Calculated properties

Task: estimate the r2SCAN+rVV10 on rev-vdW-DF2 geometries result for an ordered monolayer of the carboxylic acid C7H6O2 (R-COOH → RCOO* + ½ H2, R = phenyl) on bare WC(0001), ending in W (4.55 molecules per nm², 2 per cell) (remark: not checked against measurements).
Answer: monolayer formation energy per molecule from the uncoated substrate and the vapor (negative values favorable) -2.41 eV and substrate work function before coating 5.15 eV

Task: estimate the PBE0-D3(BJ)//ωB97X-D3(BJ) result for the reactant-side complex (gas-phase ligand exchange, In(C<sub>2</sub>H<sub>5</sub>)<sub>2</sub>(CH<sub>3</sub>) + Zn(C<sub>2</sub>H<sub>5</sub>)<sub>2</sub> → In(C<sub>2</sub>H<sub>5</sub>)<sub>3</sub> + Zn(C<sub>2</sub>H<sub>5</sub>)(CH<sub>3</sub>)) (singlet state) (remark: not checked against measurements).
Answer: H<sub>rel</sub> (298 K, separated reactants as zero) -28.5 kJ mol⁻¹

Q: What does PBEsol on r2SCAN geometries give for Ni-site Nb in dinickel silicide (Pnma, orthorhombic) (most stable of the symmetry-inequivalent sites) (remark: not checked against measurements)?
A: The defect formation energy of dissolved Nb, chemical potentials fixed by bulk Nb and bulk Ni is 1.11 eV.

Q: What does LC-ωPBE-D3(BJ)/SMD//B3LYP-D4 give for the aqueous Si–Ge oxidation reaction between H<sub>2</sub>O<sub>2</sub> and the Si(OH)<sub>2</sub>F–GeH<sub>3</sub> molecular cluster model of SiGe (1 M etchant, +3 explicit H2O, multi-step oxidation) (remark: this method missed its lab check; ωB97M-V's barriers for Ge and SiGe are far above those from measured etch rates)?
A: The activation free energy at 25 °C (largest rise from the reactants or any earlier minimum) is 105.4 kJ mol⁻¹ and the log10(k<sub>Eyring</sub>/s⁻¹) per bond at 25 °C with 1 mol/L etchant is -5.7.